First-principles data

| formula | symmetry | method | m$_{e}$* [m₀] |
|---|---|---|---|
| K$_{3}$NpS$_{4}$ | P2/c, #13 | r2SCAN+rVV10 | 5.00 |
| CaNi2(AsO4)2 | R-3 | r2SCAN+U | 0.41 |
| Na$_{3}$YBi$_{2}$Se$_{6}$ | C2/m, #12 | r2SCAN+rVV10 | 0.49 |
| C8H19AlCl2N2 | P21 | r2SCAN+rVV10 | 1.10 |